Simulation summary

## AlN, substitutional Si impurity at the Al site next to a N-site vacancy, charge 0, atom: Al with 3 N at 1.89 to 1.93 Å, 1.8 Å from the defect
DFT (r2SCAN) results
remark: the vacancy's electrons may be shared out unevenly
Bader charge of Al (ground state): 1.68 e
change in the Bader charge of Al (from the perfect crystal): -0.72 e

## a-Al2O3 (7.2 F/nm²), surface Al atom (bonded to F and 3 O, and to C of the adsorbate; 1.5 Å below the adsorbate-free surface's top heavy atom) beside intact adsorbed GaMe3, adsorption density 0.90 nm⁻²
r²SCAN on r²SCAN+rVV10 geometries results
remark: one small patch, and a learned potential made the glass; the surface is metastable, as it has a lower form; at best metastable, as a reacted form is lower; a bond of the surface opens
Bader charge of Al (ground state): 2.50 e
Bader charge of Al (with the core hole, counting its charge): 2.82 e